Calculated properties

Hf6Pd7Al16 intermetallic (Fm-3m, #225), N interstitial (N_i) | DFT-r2SCAN | single-atom nitrogen binding energy in the host 3.41 eV | partial atomic volume of a single added N atom -2.7 Å³ | difference in total cell magnetic moment (with minus without one interstitial N atom) 0.00 μB
CrB-type YGe (Cmcm), interstitial N | DFT-r2SCAN | single-atom nitrogen binding energy in the host 1.01 eV | partial atomic volume of a single added N atom 7.1 Å³ | difference in total cell magnetic moment (with minus without one interstitial N atom) 0.00 μB
Y2ScSi2 (yttrium scandium silicide) (Immm, #71), N interstitial (N_i) | DFT-r2SCAN | single-atom nitrogen binding energy in the host 2.03 eV | partial atomic volume of a single added N atom 8.9 Å³ | difference in total cell magnetic moment (with minus without one interstitial N atom) 1.37 μB
Pr4Sc3Ni3 intermetallic (P63mc, #186), N interstitial (N_i) | DFT-r2SCAN (remark: in a cell of 20 atoms) | single-atom nitrogen binding energy in the host 3.50 eV | partial atomic volume of a single added N atom -3.1 Å³